Simulation summary

[hybrid DFT (HSE06)] rocksalt barium monotelluride(110) (space group #225), film thickness 19.7 Å: E_vac − E_VBM = 4.41 eV; vs observed: BaTe (cubic, Fm-3m): ionisation energy = 4.8 eV (298 K, photoelectric threshold)
[DFT (LDA)] Hg3S2Te (space group P3m1), (11-20) surface, 6.4 Å film: surface energy σ = 0.28 J/m²
[DFT (PBE)] Ge2SiN4 (space group Cc), neutral Ge-on-Si antisite, 28-atom cell, from the pure elements: formation energy = 2.22 eV
[DFT (PBE)] magnesium aluminium oxide (space group #160), F_{O} center (site 2 of 4), site fraction 1/16: a = 5.800 Å, lattice constant c = 14.40 Å, avg. dopant–NN distance (4 neighbors) = 2.099 Å, volumetric strain based on volume per atom = 3.262 %
[DFT (r2SCAN)] ZrPt3Si4 (space group #6), Pt_{Si}[0] center (site 4 of 4), supercell size: 32 atoms: mean outward relaxation of the nearest neighbours around the defect = 0.074 Å, maximum atomic displacement in the host lattice = 0.407 Å
[HSE06@PBE] 2H-SiC (space group P63mc): theoretical band gap = 3.19 eV; vs observed: band gap = 3.3 eV (2H, indirect)
[rVV10] WSeTe (space group #186), 2D slab, layer count 3 (remark: doubtful): CBM depth below vacuum = 5.25 eV
[DFT (PBEsol)] lead zirconate titanate 50/50(010) (space group #38), film thickness 8.0 Å: theoretical band gap = 2.69 eV